Computed values

Compound; Space group; System; Functional; Strain energy [meV/atom]; Mean in-plane stress σ_∥ (positive = tensile) [GPa]
Cr2GaNaO8; C2/m; +3.6% (100) biaxial strain, out-of-plane dimension fixed; r2SCAN; 12.88; 4.201